Q: What does r2SCAN+U shifted to the HSE06 gap give for magnesium titanium oxide (MgTi2O4) (I4_1/a)?
A: The static index of refraction (electronic only) is 2.09, the ε_inf is 4.36, the index of refraction at 589 nm is 2.28, the long-wavelength refractive-index anisotropy is 0.015, the Δn at 589 nm is 0.081 and the threshold energy for direct absorption of 1 per micrometer is 2.47 eV.

Task: estimate the r²SCAN result for the Y-Ag-Ga compound Y6AgGa5 (Cmmm).
Answer: shear modulus of elasticity 36.7 GPa, Young's modulus E 93.9 GPa, Poisson's coefficient ν 0.28, mass density 5.97 g cm⁻³, B 71.2 GPa and universal anisotropy index (5G_V/GR + KV/KR − 6) 1.1